Simulation summary

| formula | space group | case | method | remark | average electron effective mass [m0] |
|---|---|---|---|---|---|
| Hg2Zn5Se7 | I-4m2 | - | HSE12s+SOC | - | 0.11 |
| ordered Zn<sub>0.5</sub>Hg<sub>0.5</sub>S<sub>0.5</sub>Se<sub>0.5</sub> | P3m1 | -1.5% (10-10) biaxial strain | HSE06 | - | 0.11 |
| Mg<sub>3</sub>S<sub>2</sub>Te | Immm | - | TPSS | doubtful | 0.31 |
| PbAu2GeO4 | I222 | - | PBEsol | doubtful | 1.46 |
| C6H18Cl4P2Si | P21/c | at 2 GPa | rVV10 | doubtful | 2.52 |
| C6H2Br2N2O | P212121 | at 1 GPa | HSE06+D3(BJ) | - | 3.16 |
| ZnSnBr6 | R-3 | - | BLYP | - | 0.31 |
| zinc-blende beryllium monosulfide | F-43m | +1.5% (111) biaxial strain | r²SCAN | - | 0.37 |
| MgHg<sub>2</sub>F<sub>6</sub> | P-31m | - | r²SCAN | - | 0.46 |
| GaAl2As3 | P3m1 | +3.6% biaxial strain in the (0001) plane, other dimensions held | r²SCAN | - | 0.08 |
| ordered NaMgAs<sub>0.5</sub>P<sub>0.5</sub> | P-4m2 | - | TPSS | - | 0.12 |
| PbMg<sub>2</sub>Se<sub>3</sub> | P2<sub>1</sub>/m | - | LDA | doubtful | 0.22 |